crystal & symmetry & system & method & result \\
\hline
BeSnSb2 & I-42d & start: r²SCAN & GW (G0W0@r2SCAN) & computed band gap 0.71 eV \\
Sr$_{2}$AlSi$_{3}$ & Imm2, orthorhombic & - & DFT-r2SCAN & computed band gap 0.00 eV \\
Ag$_{2}$AlBSe$_{4}$ & I-4, tetragonal & - & r2SCAN+rVV10 with the gap of HSE06, with independent particles & largest principal refractive index at 1550 nm 2.64 \\
Ba$_{3}$Lu$_{2}$O$_{6}$ & I4/mmm, tetragonal & - & DFT-r2SCAN & shear modulus G 42 GPa; Young's modulus 111 GPa \\
YInN$_{2}$ & Pmma, orthorhombic & - & DFT-r2SCAN & shear modulus G 50 GPa; Young's modulus 134 GPa \\
YAgO$_{2}$ & P6$_{3}$/mmc, hexagonal & - & DFT-HSE06 & computed smallest direct gap 4.35 eV \\
Ag$_{2}$CdSnTe$_{4}$ & I-42m, tetragonal & - & r2SCAN+rVV10 & shear modulus G 13 GPa; Young's modulus 35 GPa \\
Sr3GaN3 & P63/m & - & derived from first-order quasi-harmonic phonons in HSE06 (with r2SCAN's k-mesh correction) & adiabatic-to-isothermal elastic relaxation strength at 300 K with the HSE06 hybrid functional 13.83 parts per thousand \\